First-principles data

When a Si-site vacancy with 4 H atoms added, near the interface of SiO2 on (110) Si0.75Ge0.25 strained to Si (2.9 angstroms inside the Si0.75Ge0.25 from interface 1) is calculated with HSE06 (remark: one site in one model; not checked against measurements), the binding energy (positive if bound) relative to 4 separate atoms of interstitial H 9.5 Å into the Si0.75Ge0.25 (Fermi level at the CBM of Si0.75Ge0.25) is 5.86 eV.